According to HSE06 hybrid DFT, a (100) slab of barium gold tin antimonide BaAu₂SnSb (space group I4̄m2) (film thickness 4.7 Å) has a density of electronic states g(E) within roughly 0.2 eV on either side of the Fermi level of 0.347 states/eV per atom.